Compound  Case  Functional  Remark  d(O–C) [angstrom]  O–Hf bond length to the surface [angstrom]  Hydrogen-bond distance to the H of the donor O–H group [angstrom]  Vertical offset Δz from the highest non-H atom of the pre-adsorption surface [angstrom]
aminated monoclinic HfO2(001), with 3.8 bridging NH2 and 3.8 bridging OH per nm²  O atom (bonded to C, and to Hf of the surface; accepting an H bond from O) of intact adsorbed hexafluoroacetylacetone (enol), coverage 0.95 per nm²  r²SCAN+rVV10  the surface is metastable, as it has a lower form; at best metastable, as a reacted form is lower; a bond of the surface opens  1.38  2.16  1.67  0.8